We ran PBEsol on the (110) surface plane of CoIrSc2 (Fm-3m) (8.9 Å film) and found that its surface energy is 2.01 J/m².
We ran r2SCAN+SOC on the (001) surface plane of KRb4I5 (I4/mmm) (18.1 Å film) (remark: doubtful: it includes the strain energy of another functional's geometry) and found that its surface energy is 0.10 J/m².